Simulation summary

crystal  space group  system  theory  remark  result
SiHI on Si-terminated HfSi(210) (b < c < a setting)  -  -  rev-vdW-DF2  -  net adsorbate charge (Bader partitioning of the electron density) -0.65 e; Δφ on adsorption at 1.07 nm² per adsorbate 0.14 eV; maximum harmonic vibrational wavenumber of the adsorbate 1648 cm^-1
zinc-blende CdTe  F-43m  interstitial Te, net spin 1 μB at charge +1 and 0 μB at charge 0  DFT (r2SCAN)  -  mass-weighted displacement ΔQ between charge states +1 and 0 9.21 amu^½ Å; maximum atomic displacement between charge states +1 and 0 0.35 Å
unpassivated TiN(100) surface  -  reaction MeOH → OMe* + H* (dissociative adsorption), surface cell area 1.16 nm²  RPBE//r2SCAN+rVV10  r2SCAN+rVV10 missed its lab check on barriers; its electronic state is in doubt  transition-state energy relative to the adsorbed state 0.46 eV; ETS relative to separated reactants 0.33 eV; reverse barrier 0.33 eV
Al3Sc  Pm-3m, cubic  L1₂, sheared along [001] on (110), normal and other shear stresses relaxed  DFT (r2SCAN)  not checked against measurements; approximate; only a few wavevectors were tested  critical true stress σc (phonon instability occurs first) 14.5 GPa; γ_eng at first instability 22.7 %
β-Ga2O3  C2/m, monoclinic  substitutional vanadium on the Ga site, charge +1, spin 1/2, on the Ga site with 6 O at a mean 2.00 Å, about Cs symmetry, nucleus: O with 1 V at 1.87 Å and 2 Ga at 1.89 Å, 1.87 Å from the atom with the most spin  hybrid DFT (HSE06)  -  p contribution to the site's PAW-sphere spin magnetisation -0.024 electrons
interstitial O in the near-interface region of the HfO2/GaN(0001) system  -  1.0 Å into the amorphous HfO2 from interface 1, the Ga face, (0001), of GaN against HfO2, bonded to 2 Ga + 1 N at charge +2, bonded to 1 Ga + 2 Hf at charge -2  TASK  one site in one model; one charge is only metastable; the defect moves or rebonds away from this site; its depth differs with its charge; the same calculation in HSE06 missed its lab check  (+1/0) charge transition level above the VBM of GaN -0.15 eV
amorphous Ga-Zn oxide (Ga:Zn = 1:2)  -  O atom (bonded to 2 Ga and 1 Zn; 3.38 Å from the defect) at an O vacancy holding two H (charge +2; as one H on metal and a hydroxyl; the missing O was bonded to 1 Ga and 3 Zn; nearest metals Zn at 1.7 Å, Zn at 2.0 Å, Zn at 2.9 Å, Ga at 3.0 Å and Zn at 3.1 Å)  LAK on r2SCAN geometries  such values missed their lab check; a learned potential made the glass; includes a lasting rearrangement of the glass; the sign means little, as η is near 1  ¹⁷O quadrupole coupling C_Q (eQV_zz/h) 4.36 MHz
single Ga_Al defect 2.9 Å beneath the Al-terminated NiAl(100) surface  -  -  rev-vdW-DF2  -  vertical offset of Ga above the highest atoms of the clean substrate -2.85 Å; Δr(Ga) relative to the lattice site 0.01 Å; distance from the gallium atom to its nearest nickel neighbor 2.51 Å; distance from the gallium atom to its nearest aluminum neighbor 2.87 Å; net Bader charge of Ga 0.16 e; largest atomic displacement in the host lattice 0.03 Å
reaction [Zn(H2O)6]²⁺ + C6H6NO6³⁻ ⇌ [Zn(C6H6NO6)(H2O)2]⁻ + 4 H2O in aqueous solution  -  ligand, in any protonation state: nitrilotriacetate  PBE0-D3(BJ)/SMD//B3LYP-D4 with no outer waters  the same calculation in ωB97M-V/SMD missed its lab check; the method's mean absolute error on like measurements is 10.0 log units  decadic logarithm of the complexation constant at 25 °C 30.1
an O vacancy near the interface of orthorhombic Hf0.5Zr0.5O2(100) on amorphous Al2O3  -  0.1 Å into the orthorhombic Hf0.5Zr0.5O2 from interface 2, at a site bonded to 1 Al + 1 Hf + 1 Zr  hybrid DFT (HSE06)  one site in one model; this method missed its lab check; includes rebonding  mass-weighted displacement ΔQ between charge states +2 and 0 11.3 amu^½ Å
Al_6 cluster on a 1T-HfS2 monolayer  -  energetically preferred 3D or upright adsorption geometry  r2SCAN+rVV10  -  d_min(Al-Al) in the cluster 2.52 Å; minimum distance to surface S atoms 2.35 Å; Q_Bader of the cluster 3.59 e; Hirshfeld net spin population N↑ − N↓ of the cluster 0.0 μB; E_adh (vs. isolated cluster at its as-adsorbed geometry, positive if bound) 4.30 eV
initially clean Mo(110) with 4.8 N atoms added per nm²  -  recoil ejection of MoN from the surface, whole MoN group kicked away from the surface along its normal, ligands shared with neighbours included, 10 Mo-Mo, 1 Mo-N and 2 N-Mo surface bonds, Mo 0.94 Å below the topmost atom, 0.84 nm² slab cell at 0 K  r2SCAN molecular dynamics  not checked against measurements  estimated outward kinetic energy of the ejected Mo atom after a recoil of 10.92 eV 0.23 eV; estimated outward kinetic energy of the ejected Mo atom after a recoil of 11.22 eV 0.56 eV; estimated outward kinetic energy of the ejected Mo atom after a recoil of 13.05 eV 2.37 eV; estimated outward kinetic energy of the ejected Mo atom after a recoil of 16.18 eV 5.91 eV
bare W(110)  -  Sn atom (bonded to 4 N, and to 3 W of the surface) of intact adsorbed Sn(NMe2)4, coverage 0.88 per nm²  r2SCAN+rVV10  at best metastable, as a reacted form is lower  shortest Sn–N bond length 2.07 Å; longest Sn–N bond length 2.28 Å; minimum adsorbate–substrate bond length d(Sn–W) 2.94 Å; d_max(Sn–W_surf) 3.40 Å; height relative to the topmost heavy atom of the surface before adsorption 2.6 Å
regular Si atom (as a self-trapping site) near the interface of amorphous HfO2 on amorphous SiO2  -  distance to interface 1 = 2.2 Å, in a-SiO2, O coordination number 4  TASK  one site in one model; the same calculation in HSE06 missed its lab check  spacing of the (q/q−1) and (q+1/q) charge transition levels, U_eff = ε(q/q−1) − ε(q+1/q), at q = -1 -0.19 eV
CH3CH2OH* → CH2CH2OH* + H* on Ir(111) with 2.5 Me-amd per nm²  -  1.61 nm² cell, Me-amd: N,N'-dimethylacetamidinate  optB88-vdW//rev-vdW-DF2  the same calculation in rev-vdW-DF2 missed its lab check on clean surfaces' barriers  transition-state energy relative to the adsorbed reactant 1.18 eV; activation barrier for the back reaction starting from separately adsorbed products 0.90 eV
amorphous oxide of In and Ga in the atomic ratio 2:1  -  In atom (bonded to 7 O; 2.36 Å from the defect) at interstitial H (charge -1; as a hydroxyl; nearest metals In at 2.1 Å, In at 2.4 Å, In at 2.4 Å, In at 2.7 Å and In at 2.8 Å)  DFT (r2SCAN)  such values missed their lab check, which had only other elements; a learned potential made the glass; the structure isn't a minimum in HSE06; it may ionize in a larger cell; metals trap two of the electrons, and in HSE06 such forms are almost never as stable as charge +1; the sign means little, as η is near 1  quadrupole coupling constant C_Q of ¹¹⁵In -149 MHz; asymmetry parameter η of the electric field gradient tensor 0.94
amorphous In-Ga oxide (In:Ga = 1:2)  -  In atom (with a share of the trapped electrons; neighbours O at 2.13, 2.16, 2.16 and 2.17 Å; nearest metal In at 3.06 Å; 2.77 Å from the defect) at interstitial H (charge -1; as a hydroxyl; nearest metals Ga at 2.4 Å, In at 2.8 Å, Ga at 2.9 Å, Ga at 3.1 Å and Ga at 3.4 Å)  r2SCAN ΔSCF  not checked against measurements; a learned potential made the glass; metals trap two of the electrons, and in HSE06 such forms are almost never as stable as charge +1; without the cell's charged background, about 0.2 eV higher per unit of positive charge  In 3d binding energy relative to the average for indium in the defect-free film -0.05 eV
alpha-Al2O3  R-3c  C on Al's site next to C on Al's site, charge +4, Ci symmetry, local vibrational mode: the highest of 6, shared by the defect's C and C  HSE06 at r2SCAN's lattice  its lab check passed, but had no case like this  harmonic vibrational wavenumber 1546 cm^-1
Ge4Se3S  P-1  interstitial Mg, an ordered alloy  hybrid DFT (HSE06)  a further charge may be stable; a lower state may be missing; this method missed its lab check  highest stable charge state 2 e
H_i defect in amorphous In-Al-Zn oxide, cation ratio In:Al:Zn = 3:1:2  -  model 1 (154 atoms/cell)  HSE06 (relaxed in HSE06) + transition-state theory with r2SCAN prefactors  a learned potential made the glass; the activation energy is too high, to judge by measurements on In-Ga-Zn oxides  Arrhenius Ea of defect diffusivity D, charge +1, 100–400 °C 1.24 eV; log D0 (base 10, D0 in cm²/s) from the Arrhenius relation D = D0 exp(-Ea/kT), q = +1, 100 to 400 °C -1.5
amorphous multicomponent oxide with In, Ga and Zn cations in a mole ratio of 4:1:1  -  Zn atom (bonded to 4 O; 3.87 Å from the defect) at an O vacancy holding one H (charge +1; as H on metal; the missing O was bonded to 2 In, 1 Ga and 1 Zn; nearest metals Ga at 1.6 Å, Zn at 2.1 Å, In at 2.4 Å, In at 2.5 Å and Ga at 3.2 Å)  DFT (r2SCAN)  not checked against measurements; a learned potential made the glass; without the cell's charged background, about 0.2 eV higher per unit of positive charge; with the core hole its sign may differ  initial-state contribution to the Zn 1s binding energy shift from the average over Zn atoms in the defect-free film 0.22 eV; defect-induced initial-state shift in the Zn 1s binding energy of the same atom -0.01 eV
Ni3Si  Pm-3m, cubic  Zr diffusion by exchange with a vacancy, Ni-site substitutional–vacancy pair, vacancy also on the Ni site  DFT (r2SCAN)  this method missed its lab check  Ea for diffusion at constant cv 0.67 eV
β-Si3N4(0001) with 6.0 NH2/nm² and 6.0 NH/nm²  -  band of the rock of CH3 bonded to N (mixed with the N-C stretch of CH2 bonded to C and N; rock of CH3 bonded to C; the higher in wavenumber of 2 such; one mode per cell) at the reacting site after the step N-Hf(NH2)(NEtMe)2* + NH3 → N-Hf(NH2)2(NEtMe)* + HNEtMe (earlier: Hf(NEtMe)4 binds at N-H and loses NEtMe as HNEtMe, then NH3 replaces the grafted group's NEtMe with NH2, releasing HNEtMe), 1.5 nm² supercell  rev-vdW-DF2  not checked against measurements; the product may have lower forms  IR band intensity per simulation cell (electric field along the surface normal) 8.4 km/mol
2-atom manganese cluster adsorbed on the α-cristobalite SiO2(101) surface bearing 2.4 trimethylsiloxy and 2.4 OH groups per nm²  -  best structure from the search, no reaction with the substrate  rev-vdW-DF2  the same calculation in r2SCAN+rVV10 missed its lab check; an atom lies within the surface; may include a change of the surface itself; rests on an intact structure that is metastable against reacting with the surface  Eb/n relative to isolated adatoms (positive = attractive) 0.31 eV; E_detach (one atom to an isolated adatom) 0.63 eV
gas-phase ion-pair formation e⁻ + MoCl5(OSiMe3) → MoCl5⁻ + OSiMe3⁺ (rearranged) + e⁻  -  -  PBE0-D3(BJ)//ωB97X-D3(BJ)  not checked against measurements  0 K thermochemical threshold energy 4.44 eV
hydroxylated hexagonal La2O3(0001) surface with 10.0 OH/nm²  -  band of the O-H stretch of OH bonded to three La (the higher in wavenumber of 2 such; one mode per cell) at the reacting site before the step O-H* + O-HfCl3* → (O)2HfCl2* + HCl (earlier: HfCl4 binds at O-H and loses Cl as HCl), 1.2 nm² supercell  rev-vdW-DF2  one of several forms of this termination  average interatomic distance in the bonds that stretch 0.972 Å
4H-SiC  -  complex of substitutional Cl on the C site and a N interstitial, 4H polytype, charge -1, spin 1/2, on the hexagonal site of C, about Cs symmetry, nucleus: Cl with 3 Si at 1.94 to 2.41 Å and 1 N at 2.16 Å, part of the defect, 1.94 Å from the atom with the most spin  hybrid DFT (HSE06)  -  ³⁵Cl nuclear quadrupole coupling constant e²qQ/h -12.6 MHz; ηQ 0.87; site spin magnetisation (Voronoi-cell integration) 0.013 electrons; atomic s spin population ρs (PAW sphere) 0.003 electrons; p contribution to the site's PAW-sphere spin magnetisation 0.010 electrons
bare Pt(111)  -  reaction SiH4 → SiH3* + H* (dissociative adsorption), 1.07 nm² cell  r2SCAN+rVV10  not checked against measurements; its electronic state is in doubt; other bonds change too  reaction energy relative to the separated reactants -3.01 eV
a-HfO2 (6.7 OH/nm²)  -  band of the O-H stretch of weakly hydrogen-bonded OH bonded to two Hf (the higher in wavenumber of 2 such; 2 modes per cell) at the reacting site after the step O-H* + HfCl4 → O-HfCl3* + HCl, 1.2 nm² supercell  DFT-PBEsol  such values missed their lab check in r2SCAN+rVV10; one small patch, and a learned potential made the glass; the product may have lower forms  harmonic band position averaged over modes with intensities as weights 3620 cm^-1
C  Fd-3m  Sc on C's site, charge 0, spin 1/2, about Cs symmetry, nucleus: C with 4 C at 1.49 to 1.58 Å and 1 Sc at 2.45 Å, 1.49 Å from the atom with the most spin, mean of 4 alike  hybrid DFT (HSE06)  -  A(¹³C) principal value (smallest in magnitude) -10.1 MHz; ¹³C hyperfine tensor eigenvalue with the second-largest absolute value -13.6 MHz; A(¹³C) principal value (largest in magnitude) -14.9 MHz; core polarisation term of the ¹³C isotropic HFCC 0.80 MHz
amorphous multicomponent oxide with In, Ga and Zn cations in a mole ratio of 3:2:1  -  O atom (bonded to 1 In, 1 Ga and 2 Zn at 1.86 to 2.46 Å), defect-free, melt-quenched sample 4  HSE06 on r2SCAN geometries  such values missed their lab check; a learned potential made the glass  ¹⁷O quadrupole coupling C_Q (eQV_zz/h) 4.09 MHz
hydroxylated wurtzite ZnO(10-10), with 3.0 terminal OH, 3.0 bridging OH and 3.0 H2O per nm²  -  W atom (in F5W; bonded to 5 F, and to O of the surface) of the adsorbed product of the step O-H* + WF6 → O-WF5* + HF, coverage 0.75 per nm²  HSE06 ΔSCF on r2SCAN+rVV10 geometries  its lab check passed, but had no case like this; its calibration, in a metal, may not carry over; the product may have lower forms; less sure, as electrons probably drifted into a level that the hole pulls down; functionals disagree widely; less sure for a transition metal in a compound  W 4f7/2 BE (vs. E_vac of the adsorbate-free surface, one-point calibration to experiment) 42.71 eV